Within r2SCAN meta-GGA, an O atom (bonded to 2 In and 1 Ga; to 1 In and 2 Ga without the defect; 3.86 Å from the defect) at interstitial H (charge -1; as a hydroxyl; nearest metals Ga at 2.6 Å, In at 2.6 Å, In at 2.6 Å, Ga at 3.1 Å and In at 3.2 Å) in amorphous indium-gallium oxide (1:1 In:Ga) (remark: not checked against measurements; a learned potential made the glass; it may ionize in a larger cell; metals trap two of the electrons, and in HSE06 such forms are almost never as stable as charge +1; includes a lasting rearrangement of the glass; without the cell's charged background, about 0.2 eV higher per unit of positive charge; with the core hole its sign may differ) is found to have an O 1s binding energy shift in the initial-state approximation, relative to the O mean in the pristine film of -0.84 eV and a ΔE_B(O 1s, initial state) with respect to the same site in the defect-free cell of -0.42 eV. Within harmonic transition-state theory on r2SCAN+rVV10//rev-vdW-DF2, dissociation of Al(acac)(CH₃)₂* into Al(CH₃)₂* and acac* (acac = acetylacetonate) at Pt(111) (acac: acetylacetonate) (remark: the same calculation in rev-vdW-DF2 missed its lab check on barriers; a bond is so stretched that an adsorbate may be little more than its pieces; a reactant or product has no intact minimum; further bonds break past the saddle) is found to have a log10(k_1/s⁻¹), forward step, T = 200 °C of 6.3, a log10(k_1/s⁻¹), forward step, T = 300 °C of 7.8 and a log10(k_1/s⁻¹), forward step, T = 400 °C of 8.8. Cl absorbed interstitially just under the Al-terminated (001) surface of CuAl₂ (θ phase) (energetically most favourable site 2.15–5 Å into the slab, at 1.4 Cl atoms per square nanometre) was studied in rev-vdW-DF2 (remark: metastable, as a structure with a displaced host atom lies lower), where its lowest of three vibrational eigenfrequencies with only the Cl atom free to move equals 158 cm⁻¹, its second lowest of the three Cl normal-mode frequencies in a rigid host equals 170 cm⁻¹ and its Cl local vibrational mode (LVM) frequency, highest of three, host frozen equals 254 cm⁻¹. Vacancy-mediated Sb diffusion in ZrC (Fm-3m) (occupying the C lattice site, associated with a missing C atom) was studied in r2SCAN meta-GGA (remark: this method missed its lab check), where its E_a for diffusion at constant c_v equals 3.27 eV. A C atom (in a molecule with no bond to the surface; bonded to H and 2 C) of intact adsorbed 2,2,6,6-tetramethyl-3,5-heptanedione (enol) on β-Si3N4(0001) with 6.0 NH2 and 6.0 NH per nm² (coverage 0.67 per nm²) was studied in HSE06 ΔSCF on r2SCAN+rVV10 geometries (remark: its lab check passed, but had no case like this), where its C 1s BE (vs. E_vac of the adsorbate-free surface, one-point calibration to experiment) equals 289.10 eV. Within HSE06 on r2SCAN geometries, a Ga atom (neighbours O at 1.90, 1.90, 1.95, 1.95 and 1.96 Å; nearest metal Ga at 2.97 Å; 3.22 Å from the defect) at interstitial H (charge +1; as a hydroxyl; nearest metals Ga at 2.5 Å, Ga at 2.5 Å, Ga at 2.7 Å, Ga at 2.9 Å and Ga at 3.1 Å) in amorphous form of Ga₂O₃ (remark: such values missed their lab check; a learned potential made the glass) is found to have a ⁷¹Ga NMR quadrupolar coupling parameter C_Q of -6.6 MHz and a quadrupole asymmetry parameter η of 0.48. Rh_i in amorphous CaMgSi₂O₆ (defect charge +1, ensemble average over cells) was studied in r2SCAN meta-GGA (remark: not checked against measurements; a learned potential made the glass; a lower path may be missing), where its migration energy barrier to a distance of 10 Å, referenced to the lowest site equals 2.03 eV. Within r2SCAN meta-GGA, H interstitial (H_i) near the interface, o-HfO₂(100) on a-SiO₂ (3.5 Å into orthorhombic HfO₂ from interface 1, bonded to 1 O in charge state +1 and to 3 Hf in charge state -1) (remark: one site in one model; the H stays a proton, with its electrons on the stack's own atoms; the same calculation in HSE06 missed its lab check) is found to have an effective correlation energy U for defect charge q = 0 of -2.90 eV. Within LAK on r2SCAN geometries, a Zn atom (neighbours O at 1.97, 2.00 and 2.00 Å; H at 1.57 Å; nearest metal Ga at 2.70 Å; 1.57 Å from the defect) at an O vacancy holding one H (charge -1; as H on metal; the missing O was bonded to 1 Ga and 3 Zn; nearest metals Zn at 1.7 Å, Ga at 1.7 Å, Zn at 1.8 Å, Zn at 2.1 Å and Zn at 3.7 Å) in amorphous gallium-zinc oxide (1:1 Ga:Zn) (remark: such values missed their lab check; a learned potential made the glass; it may ionize in a larger cell; metals trap two of the electrons) is found to have a C_Q(⁶⁷Zn) of 31.2 MHz and a quadrupole asymmetry parameter η of 0.70. An O atom (in C13H17HfO; bonded to C and Hf, and to Mo of the surface) of reacted Hf(MeCp)2Me(OMe) (split into C13H17HfO (on Mo and O) and CH3 (on Mo)) on Mo(110) with one threefold-site O atom per two top-layer Mo atoms (2×1 periodicity) (adsorption density 0.55 nm⁻²) was studied in RPBE ΔSCF on r2SCAN+rVV10 geometries (remark: its lab check passed, but had no case like this; other products may be lower), where its E_B(O 1s) (E_F = 0, calibrated to one experimental line) equals 531.53 eV. Within r2SCAN+rVV10, the etch step *In + *AsH2 + HF(g) → *In-F + AsH3(g) (HF turning AsH2 into AsH3; once the site has reacted with 2 HF) on pristine InAs(110) (lateral cell size: 1.57 nm²) is found to have a ZPE correction to the reactant adsorption energy of 0.08 eV and a zero-point energy correction to the reaction energy from separated reactants to separated products of -0.05 eV. Within r2SCAN+rVV10, the reaction Co(HCOO)* + Cl* + HCOOH(g) → Co(HCOO)2* + HCl(g) at the added Co atom (originally bonded to 4 Cl) on (10-14) surface of CoCl₂ with one extra CoCl₂ unit (in-plane supercell area: 1.49 nm2) (remark: not checked against measurements) is found to have a reaction energy of the ligand's uptake of -0.19 eV. Al on C's site next to interstitial H in C (Fd-3m) (net spin 0 μB at charge 0 and 1 μB at charge -1) was studied in HISS (remark: the pair isn't bound at some charges; such values missed their lab check), where its Franck–Condon energy E_FC in final charge state 0, from the ground-state geometry of initial charge state -1 equals 1.92 eV. Within binary-encounter-Bethe (BEB) theory on Hartree-Fock orbitals with an ωB97M-V threshold, gaseous LaEt2(NH2) (name: amidodiethyllanthanum) (remark: not checked against measurements) is found to have a σ_ion (total, electron impact, 8 eV) of 0.115 Å², a σ_ion (total, electron impact, 10 eV) of 1.09 Å², a σ_ion (total, electron impact, 12 eV) of 2.29 Å², a σ_ion (total, electron impact, 15 eV) of 4.47 Å², a σ_ion (total, electron impact, 20 eV) of 8.77 Å² and a σ_ion (total, electron impact, 30 eV) of 14.6 Å². Within RPBE//rev-vdW-DF2, the surface reaction AlH₂Cl* → AlHCl* + H* over η2-CuAl(001) (Al/Cu termination, b < c < a setting) (remark: this method puts whole depositions too far uphill) is found to have a reaction energy E_rxn, non-interacting separate adsorbates of 0.14 eV. Within r2SCAN meta-GGA, N bound to the Nb vacancy in NbC (Fm-3m) (N coordinated to 5 Nb, host C in off-lattice positions) is found to have a Bader charge on N of -1.60 e and a N Bader volume of 11.8 Å^3.